Compound & Space group & System & Functional & Remark & Result & observed \\
\hline
LuScTi4Co6 & I4/mmm & - & PET-OMat-S (machine-learned potential) & without LO-TO splitting & highest zone-center phonon frequency 288 cm-1 & - \\
LuScZnIn & I4/mmm & - & r²SCAN & - & volume 21.5 Å³/atom & - \\
trigonal Sr$_2$CoZnO$_2$Se$_2$ & P3m1 & uniaxial [11$\bar{2}$0] strain of -0.5% & LC-ωPBE & not the ground state & largest spin moment on one atom 2.571 μB & - \\
cubic SnGe$_5$N$_8$ & F$\bar{4}$3m & (001) in-plane biaxial strain of +1.6% & r²SCAN & - & energy relative to the unstrained cell 5.607 meV/atom; mean in-plane stress, positive in tension 5.239 GPa & - \\
BaAl2Po4 & I422 & - & HSE & - & hole mass (harmonic mean over directions) 0.239 m_e & - \\
orthorhombic Ba$_2$SrCaSe$_4$ & Cmmm & - & GGA-PBEsol & - & volume 31.8 Å³/atom & - \\
cubic WMo$_2$ & Fd$\bar{3}$m & - & GGA-PBEsol & - & density of states within about 0.2 eV of the Fermi level 1.262 states/eV per atom & - \\
monoclinic InSbV$_2$O$_8$ & P2 & using the BiSbV$_2$O$_8$ cell parameters & AK13 & - & calculated band gap 2.63 eV & - \\
L12 VPt$_3$ & - & uniaxial [001] strain of +1.5% & r2SCAN+SOC & - & density of states within about 0.2 eV of the Fermi level 0.940 states/eV per atom; largest spin moment on one atom 1.688 μB; largest orbital moment on one atom, in size 0.048 μB & unstrained VPt3 (phase not stated): ordered moment 1 μB (for V, 1.7 K, atomically ordered) \\
monoclinic MnCu$_2$SnTe$_3$Se & Cm & - & r²SCAN & - & formation energy -0.32 eV/atom & - \\
tetragonal BaAg$_2$As$_2$ & I4/mmm & using the BaAg$_2$Si$_2$ cell parameters & r2SCAN-L & - & calculated band gap 0.00 eV & - \\
trigonal In$_3$AlP$_2$Sb$_2$ & P3m1 & - & MACE-MPA-0 (machine-learned potential) & without LO-TO splitting & highest zone-center phonon frequency 392 cm-1 & - \\
orthorhombic La$_4$Au$_2$Zn$_5$Ag & Fmm2 & - & MACE-MPA-0 (machine-learned potential) & - & highest zone-centre vibration of the computed cell 133.6 cm⁻¹ & - \\
monoclinic CdZn$_3$W$_4$O$_{16}$ & P2 & (100) in-plane biaxial strain of +1% & r2SCAN+D3(BJ)-ATM & - & mean electronic relative permittivity 4.768; long-wavelength refractive index (mean over directions) 2.184 & - \\
tetragonal Pd$_4$PtAg$_4$ & I4/mmm & uniaxial [001] strain of -1% & r²SCAN & - & lowest optical phonon at the zone centre (negative if imaginary) 100.2 cm⁻¹ & - \\
trigonal Ta$_4$TeSe$_7$ & P3m1 & - & r2SCAN+D3(BJ) & doubtful: the cell and its end members may not have kept one structure & energy of mixing from TaSe2 and TaTe2 in the P-3m1 structure 6.862 meV/atom & - \\
W2N & P63/mmc & - & WC & - & volume 12.1 Å³/atom & - \\
HfTaAl2 & P4/mmm & - & PET-OMat-S (machine-learned potential) & - & bulk modulus 132 GPa & - \\
trigonal CdZn$_3$S$_3$Te & P3m1 & - & GGA-PBEsol & - & volume 22.7 Å³/atom & - \\
orthorhombic TaRuNiCu & Pmmm & (001) in-plane biaxial strain of -2.4% & r²SCAN & - & longest distance from Cu to its first shell of neighbours 2.748 Å; strain normal to the (001) plane 2.313 % & - \\
AgCuZnSnTe4 & I-4 & - & r2SCAN0 & - & calculated smallest direct gap 1.358 eV & - \\
BaTeSe2 & P4mm & - & LAK & - & volume 33.2 Å³/atom & - \\
trigonal Li$_2$BaCaSb$_2$ & P$\bar{3}$m1 & - & GGA-PBEsol & - & bulk modulus 37 GPa & - \\
trigonal SrScAu$_2$Ga$_2$ & P$\bar{3}$m1 & - & r²SCAN & - & volume 21.6 Å³/atom & - \\